DFT results

Q: What does r2SCAN+SOC give for p-type carriers in minium (red lead)?
A: The S at carrier concentration 1e+19 cm⁻³ and T = 300 K is 448 μV K⁻¹ and the S at carrier concentration 1e+20 cm⁻³ and T = 300 K is 257 μV K⁻¹.

Q: What does r2SCAN give for Mg<sub>3</sub>Si<sub>9</sub>B<sub>36</sub>C (R3m) (evaluated at temperature T = 600 K)?
A: The κ<sub>lat</sub> (a axis) is 1.9 W/mK, the b-direction phonon thermal conductivity k<sub>ph</sub> is 1.9 W/mK and the c-axis lattice thermal conductivity is 1.4 W/mK.

Q: What does r2SCAN+SOC give for Co<sub>6</sub>Fe<sub>6</sub>Y (Immm)?
A: The m<sub>orb</sub>(Y) for M ∥ b is -0.014 μB and the yttrium orbital moment m<sub>orb</sub> for S ∥ c is -0.014 μB.

Q: What does r2SCAN+rVV10 with HSE06 band edges give for 1L-HfSe<sub>3</sub>/1L-BiOBr?
A: The conduction-band edge of HfSe<sub>3</sub> above that of BiOBr is 0.279 eV.

Q: What does r2SCAN give for AuCu<sub>4</sub>Pd<sub>3</sub> (P4/mmm)?
A: The EFG tensor eigenvalue V<sub>zz</sub> for Au is -7.06 ×10²¹ V/m², the EFG asymmetry (Au) is 0.00, the magnitude of the Au quadrupole coupling constant is 93.3 MHz and the highest-frequency Au NQR line is 46.7 MHz.

Task: estimate the r2SCAN result for Cr3Ni4Rh4 (Immm).
Answer: N(E<sub>F</sub>) 1.02 per eV per atom

Q: What does r2SCAN+rVV10 shifted to the HSE06 gap give for AgCs<sub>2</sub>Cl<sub>5</sub> (I4mm)?
A: The optical constant n at 589 nm is 0.31.

Task: estimate the r2SCAN result for 197Au Mössbauer spectroscopy of AuIr<sub>2</sub>Ca<sub>8</sub> (Cm).
Answer: quadrupole splitting (QS) at the Au site 1.27 mm/s, EFG tensor eigenvalue V<sub>zz</sub> for Au 10.4 ×10²¹ V/m² and EFG asymmetry (Au) 0.98

Task: estimate the HSE06 result for Fe<sub>2</sub>CdRbCl<sub>8</sub> (C2/m).
Answer: calculated electronic band gap 0.34 eV

Q: What does r2SCAN give for the 193Ir Mössbauer spectrum of U2IrC2 (I4/mmm)?
A: The quadrupole splitting (QS) at the Ir site is -8.49 mm/s, the EFG tensor eigenvalue V<sub>zz</sub> for Ir is -55.1 ×10²¹ V/m² and the EFG asymmetry (Ir) is 0.00.

Task: estimate the r2SCAN result for AuRhTeO6 (P-31c).
Answer: EFG tensor eigenvalue V<sub>zz</sub> for Au 0.23 ×10²¹ V/m², EFG asymmetry (Au) 0.00, magnitude of the Au quadrupole coupling constant 3.10 MHz and highest-frequency Au NQR line 1.55 MHz

Task: estimate the r2SCAN+SOC result for Ir<sub>3</sub>Mn (Pmmn).
Answer: magnetic anisotropy constant K 14.1 MJ/m³ and magneto-crystalline anisotropy energy E<sub>MCA</sub> 4.9 meV per magnetic atom